Simulation summary

Calculations on a neutral Ag interstitial in Li2AgCl3 [Immm] (30-atom cell, from the pure elements) with DFT-PBE (remark: doubtful: it includes the strain energy of another functional's geometry) yield an E_form of 3.48 eV.

With HSE06@PBE, we obtain for an ultrathin sheet of SnGeS4 [I41/a, No. 88] (1L nanosheet) a calculated lowest direct band-gap energy E_dir of 2.648 eV.